DFT results

Compound & Space group & Theory & Compression modulus [GPa] & lab value \\
\hline
CaYCu2Sn2 & P-3m1 & PET-MAD-S 1.6 (machine-learned potential) & 56 & - \\
Hf2Ti7C6 & P1 & PET-OMAD-S (machine-learned potential) & 165 & - \\
Cu6SnGe & P4/mmm & PET-OMat-S (machine-learned potential) & 113 & - \\
Rh6Cu3AlIn2 & C2/m & PET-OMat-S (machine-learned potential) & 171 & - \\
WZ InAs & - & DFT (PBEsol) & 56 & InAs (zincblende, F-43m): bulk modulus = 57.9 GPa \\
Ca2ZnGe & Fm-3m & DFT (PBEsol) & 44 & - \\
FeCu2Ga & P4/mmm & DFT (PBEsol) & 167 & - \\
Mo4TiSSe9 & P3m1 & r2SCAN+rVV10 & 44 & - \\
YSb2O4Cl & P4/mmm & DFT (r2SCAN) & 84 & - \\
CoCu4Al5 & C2/m & MACE-MPA-0 (machine-learned potential) & 125 & - \\
VRe2 & Fd-3m & DFT (PBEsol) & 278 & - \\
SnHg3S4 & P-43m & DFT (PBEsol) & 53 & - \\